formula, symmetry, case, functional, result
Mg2CdHg3S6, Cm, -, HSE06@PBE, calculated band gap 1.53 eV
CaMgF4, Cmmm, "(010) facet, d_slab = 3.6 Å", HSE06@PBE, conduction band minimum below the vacuum level 2.58 eV
FePtNi6, Fm-3m, -, LDA, DOS near EF (about ±0.4 eV) 1.195 states/eV per atom; DOS spin polarization near EF -54.33 %; largest single-site spin moment (m_max) 2.977 Bohr magnetons
CaCo2P2, I4/mmm, "(100) surface, 7.6 Å film", LDA, magnetic moment per atom 0.00 μ_B/atom